Computed values

monoclinic VW2Si6 (vanadium tungsten silicide) (C2/m, monoclinic) / PBE / DOS within ~0.4 eV of EF: 0.281 states/eV per atom
CuPt-ordered Ga2AsSb (R3m), Sn substituting for Ga (next to 1 As and 3 Sb), 1 in 14 / LDA / DOS within ~0.4 eV of EF: 0.118 states/eV per atom
TiTaCo6 (P4/mmm), neutral H interstitial, 32-atom cell / MS2 / DOS within ~0.4 eV of EF: 0.568 states/eV per atom
trigonal NbW2Mo3C6 (niobium tungsten molybdenum carbide) (P3m1, trigonal), B_C defect (site 2 of 6), with 16.7% boron / r2SCAN / DOS within ~0.4 eV of EF: 0.344 states/eV per atom
triclinic Zr2Ta5C7 (zirconium tantalum carbide) (P-1, triclinic) / PBE / DOS within ~0.4 eV of EF: 0.287 states/eV per atom
InNa3O2 (Pmmm), neutral O vacancy (next to 2 In and 4 Na), 24-atom cell / PBE / DOS within ~0.4 eV of EF: 0.248 states/eV per atom
trigonal TiMo3N4 (titanium molybdenum nitride) (P-3m1, trigonal), B_N defect (next to 3 Mo and 3 Ti), doped with 25% boron and biaxially strained by +2% in the (0001) plane / PBEsol+SOC / DOS within ~0.4 eV of EF: 0.440 states/eV per atom
anti-NiAs-type NbN, neutral H_i defect, 36-atom simulation cell / PBE / DOS within ~0.4 eV of EF: 0.182 states/eV per atom
tetragonal Ni-In compound NiIn2 (I4/mcm, tetragonal), Co_Ni defect, 1 of 8 replaced / PBEsol / DOS within ~0.4 eV of EF: 0.522 states/eV per atom
cubic Ba-Al compound BaAl2 (Fd-3m, cubic), neutral V_Al defect, 24-atom simulation cell / PBEsol / DOS within ~0.4 eV of EF: 0.527 states/eV per atom
WTiSi2 (Pmm2), neutral Si vacancy (next to 6 Si, 2 Ti and 4 W), 32-atom cell / PBEsol / DOS within ~0.4 eV of EF: 0.519 states/eV per atom
monoclinic Rh3IrO8 (rhodium iridium oxide) (C2/m, monoclinic), neutral V_O defect (site 3 of 3), 24-atom simulation cell / PBE / DOS within ~0.4 eV of EF: 0.589 states/eV per atom
monoclinic FeCoNi2B4 (iron cobalt nickel boride) (Pm, monoclinic), Al_Fe defect, 1 of 4 replaced / RPBE / DOS within ~0.4 eV of EF: 0.426 states/eV per atom
monoclinic Ti8Si7Ge (P2/m, monoclinic), neutral V_Ti defect (site 2 of 4), 32-atom simulation cell / PBEsol / DOS within ~0.4 eV of EF: 0.630 states/eV per atom
orthorhombic Lu2Co3Ru3B4 (lutetium cobalt ruthenium boride) (Cmmm, orthorhombic) / PBEsol / DOS within ~0.4 eV of EF: 0.544 states/eV per atom
rhombohedral Co3In2S2 (cobalt indium sulfide) (R-3m, rhombohedral), neutral In_Co defect, 28-atom simulation cell / r2SCAN / DOS within ~0.4 eV of EF: 0.442 states/eV per atom
triclinic La2Pt3AuSnSi3 (P1, triclinic) / PBEsol / DOS within ~0.4 eV of EF: 0.431 states/eV per atom / ΔH_mix relative to La2Pt3AuSi4 (C2) and La2Pt3AuSn4 (C2): 30.91 meV atom⁻¹
hexagonal NbWSe4 (niobium tungsten selenide) (P-6m2, hexagonal), substitutional vanadium impurity at the tungsten site, 1 of 4 replaced / r2SCAN (remark: doubtful) / DOS within ~0.4 eV of EF: 0.503 states/eV per atom
rhombohedral Ti2CN (R-3m, rhombohedral), Pb_Ti defect (next to 6 C), with 6.25% lead / PBE / DOS within ~0.4 eV of EF: 0.310 states/eV per atom
TaWMo10 (I4/mmm) / PBEsol / DOS within ~0.4 eV of EF: 0.570 states/eV per atom / ΔH_mix relative to WMo5 (P4/mmm) and TaMo5 (P4/mmm): -4.154 meV atom⁻¹
monoclinic RuIr3O8 (ruthenium iridium oxide) (C2/m, monoclinic), N_O defect (site 3 of 3), with 6.25% nitrogen / r2SCAN / DOS within ~0.4 eV of EF: 0.441 states/eV per atom
trigonal HfWN (hafnium tungsten nitride) (P31m, trigonal), neutral Hf_W defect, 27-atom simulation cell / rev-vdW-DF2 / DOS within ~0.4 eV of EF: 0.304 states/eV per atom
rhombohedral Ge3C (R3m, rhombohedral), neutral V_Ge defect (next to 1 C), 28-atom simulation cell / AM05 / DOS within ~0.4 eV of EF: 0.179 states/eV per atom
hexagonal Nb3Te4 (niobium telluride) (P63/m, hexagonal), neutral Te_Nb defect, 28-atom simulation cell / PW91 / DOS within ~0.4 eV of EF: 0.420 states/eV per atom
TaNbW2S8, sheet / WC / DOS within ~0.4 eV of EF: 0.422 states/eV per atom
hexagonal TaMoS2Se2 (P-6m2, hexagonal), Te_Se defect, 1 of 8 replaced / rev-vdW-DF2 (remark: doubtful) / DOS within ~0.4 eV of EF: 0.418 states/eV per atom
tetragonal ZrCuSiP (P4/nmm, tetragonal), neutral H_i defect, 32-atom simulation cell / PBE / DOS within ~0.4 eV of EF: 0.198 states/eV per atom
TaSi4C5 (R3m), neutral C vacancy (site 2 of 5), 40-atom cell / GFN1-xTB (tight binding) / DOS within ~0.4 eV of EF: 0.210 states/eV per atom
trigonal TaNbCN (P3m1, trigonal) / PBEsol / DOS within ~0.4 eV of EF: 0.380 states/eV per atom
monoclinic HfZr2Ti2N5 (hafnium zirconium titanium nitride) (C2/m, monoclinic), neutral Hf_Zr defect, 30-atom simulation cell / r2SCAN / DOS within ~0.4 eV of EF: 0.364 states/eV per atom
tetragonal Zr3CN2 (I4/mmm, tetragonal), O_N defect, with 25% oxygen / r2SCAN / DOS within ~0.4 eV of EF: 0.270 states/eV per atom
hexagonal ZrWN2 (zirconium tungsten nitride) (P-6m2, hexagonal), B_N defect (next to 3 W and 2 Zr), 1 of 16 replaced / RPBE / DOS within ~0.4 eV of EF: 0.364 states/eV per atom